Computed values

Task: estimate the hybrid DFT (HSE06) result for an O vacancy with added 2 Cl near the interface of amorphous SiO2 on amorphous InGaZnO4 (1.3 Å into the amorphous InGaZnO4 from interface 1) (remark: one site in one model; its depth differs with its charge; not checked against measurements).
Answer: total energy gain from adding 2 free Cl atoms, charge state +1 throughout 3.18 eV and total energy gain from adding 2 free Cl atoms, charge state 0 throughout 4.22 eV